formula; symmetry; case; theory; result; experiment
YLuN2; P-3m1; -; r2SCAN; calculated lowest direct bandgap 0.973 eV; -
Fr2NaLiTe2; P-4m2; -; LDA; calculated lowest direct bandgap 1.734 eV; -
BaAlGeH; P3m1; +1.5% uniaxial strain along [0001]; GW (G₀W₀@PBE); calculated lowest direct bandgap 1.561 eV; -
In2TiF6; C2/m; -; PBEsol; calculated lowest direct bandgap 1.525 eV; -
Ag2Li2TiS4; I-42m; -; WC; calculated lowest direct bandgap 1.977 eV; -
C6H20Cl2N2O10; C2/c; -; r2SCAN+D3(BJ); calculated lowest direct bandgap 6.268 eV; -
M'-lutetium tantalate; P2/c; -1% (100) biaxial strain; BEEF-vdW; calculated lowest direct bandgap 4.438 eV; -
C23H12F3NO6Se4; P-1; on the lattice of C23H12F3NO6S4; DSH; calculated lowest direct bandgap 2.775 eV; -
CuNCO; P21/m; +0.75% (001) biaxial strain; HSE06+D3; "calculated lowest direct bandgap 4.665 eV; orientationally averaged effective hole mass (harmonic average) 1.698 mₑ; energy relative to the unstrained structure -0.049 meV atom⁻¹; mean in-plane stress σ∥ (positive = tensile) 0.135 GPa"; -
Mg3SnSi2O8; C2/m; ε_biax = +2% in the (100) plane, all other strains zero; evGW0@PBEsol; calculated lowest direct bandgap 4.376 eV; -
Pb5S2Se2Te; C2/m; -2.25% uniaxial strain along [010], other dimensions held; HSE06; "calculated lowest direct bandgap 0.731 eV; energy relative to the unstrained structure 6.474 meV atom⁻¹; tension-positive uniaxial stress -3.235 GPa"; -
In4GaScP6; Pmm2; -; HSE06; calculated lowest direct bandgap 1.852 eV; -
PbMg2Se2Te; Immm; +1.5% uniaxial strain along [001]; PBEsol; calculated lowest direct bandgap 1.140 eV; -
C24H15F6O8NS8; P-1; -; optB86b-vdW; calculated lowest direct bandgap 0.404 eV; -
HfSnW2O10; Cm; -; GW (G₀W₀@r2SCAN); calculated lowest direct bandgap 1.761 eV; -
zinc telluride (ZnTe); P6422; ε_biax = -3% in the (10-10) plane, all other strains zero; GW (G₀W₀@HSE06); calculated lowest direct bandgap 1.721 eV; unstrained ZnTe (F-43m): band gap 2.26 eV (298 K)
Hf2Pt2S6TeSe; P1; -; r2SCAN50; calculated lowest direct bandgap 3.374 eV; -
Mg2Pb3S3Se2; R-3m; -; HSE06; "calculated lowest direct bandgap 1.415 eV; median energy of optical transitions 4.218 eV"; -
TaMoReSe6; Cm; +1.5% shear strain between [001] and [010]; HSE06+D3(BJ); calculated lowest direct bandgap 1.400 eV; -
SrTaNO2; Pmc21; -; r2SCAN; calculated lowest direct bandgap 1.571 eV; SrTaNO2 (perovskite, I4/mcm): optical gap 2.1 eV (powder, from absorption onset wavelength, diffuse reflectance)
C8H2Cl4O4; C2/m; at 3 GPa; GW (G₀W₀@PBEsol); calculated lowest direct bandgap 5.359 eV; -
AgCuCdSiTe4; I-4; -; LDA; calculated lowest direct bandgap 0.271 eV; -
ordered In0.375Ga0.625As; R3m; R3m atomic arrangement with 12% mixed pairs; HSE06; calculated lowest direct bandgap 0.578 eV; -
Ag2PbSiO4; I-4; under 12 GPa pressure; evGW@r2SCAN; calculated lowest direct bandgap 2.505 eV; -